First-principles data

Crystal; Method; Remark; Result
H diffusion along the Σ = 9 (221)[1-10] symmetric tilt boundary in body-centered cubic Mo; PBEsol; the same calculation in r2SCAN missed its lab check; "migration barrier of the interstitial H (along [1-10]) 0.54 eV; migration barrier of the interstitial H (along [11-4]) 0.77 eV"
GB diffusion of H in bcc W (along the Σ5(210)[001] STGB); PBEsol; the same calculation in r2SCAN missed its lab check; "migration barrier of the interstitial H (along [001]) 0.21 eV; migration barrier of the interstitial H (along [1-20]) 0.80 eV"